Simulation summary

HSE06 ΔSCF on r²SCAN+rVV10 geometries gives a surface Zr atom (bonded to 6 O, and to O of the adsorbate; 1.2 Å below the adsorbate-free surface's top heavy atom) beside reacted EtCOOH (split into C3H5O2 (on Zr) and H (on O)) on hydroxylated m-ZrO2(-111) slab with 4.5 bridge-bonded OH per nm² of surface (coverage 0.75 per nm²) (remark: its lab check passed, but had no case like this; its calibration, in a metal, may not carry over; other products may be lower; less sure for a transition metal in a compound) a core-level Zr 3d5/2 binding energy (from the vacuum level of the adsorbate-free surface, calibrated to one measured line) of 186.48 eV.